LAK on r2SCAN geometries run on amorphous In-Ga-Zn oxide (In:Ga:Zn = 1:1:2), O atom (bonded to 1 In, 1 Ga and 1 Zn; to 1 In, 1 Ga and 2 Zn without the defect; 2.45 Å from the defect) at an O vacancy (charge +2; the missing O was bonded to 2 In, 1 Ga and 1 Zn; nearest metals In at 2.3 Å, Zn at 2.5 Å, Ga at 2.8 Å, In at 2.8 Å and Ga at 3.0 Å) (remark: such values missed their lab check; a learned potential made the glass) finished: ¹⁷O quadrupole coupling constant (C_Q) = 4.63 MHz
ωB97X-D3(BJ) run on gaseous YCl2(NMe2)⁺, doublet, cation of: dichloro(dimethylamido)yttrium finished: center–ligand internuclear distance R(Y–Cl) = 2.382 Å, yttrium–nitrogen distance = 2.344 Å, bond angle ∠(Cl–Y–Cl) = 120 °, min ∠Cl-Y-N = 101 °, θ_max(Cl–Y–N) = 102 °
rev-vdW-DF2//r2SCAN+rVV10 run on bare InN(10-10), neutral Zn atom on In's site, 1.61 nm² cell (remark: r2SCAN+rVV10 missed its lab check; may include the trapping of the dopant's carrier) finished: E_seg (layer 6 → top layer), negative if favorable = -0.89 eV, segregation energy from the sixth atomic layer to the second atomic layer, negative if favourable = -0.08 eV, ΔE_seg from layer 6 to layer 3, negative when the atom prefers layer 3 = -0.22 eV, segregation energy to the 4th atomic layer from the 6th (negative = energetically favored) = -0.03 eV
one-shot HSE06 on r2SCAN+rVV10 orbitals and geometries run on free-standing α-Al2O3(0001) slab (corundum, R-3c) with 7 cation layers, indexed on a 4.8 × 4.8 × 13.0 Å cell, 2×2 cell, bare, doped with 2 N for O and 1 O vacancy per 78 Å² cell, dopants in the outermost cation layer (remark: the same calculation in r2SCAN+rVV10 missed its lab check) finished: dopant segregation energy ΔE_seg from the middle of the film (negative when favoured) = -0.505 eV per N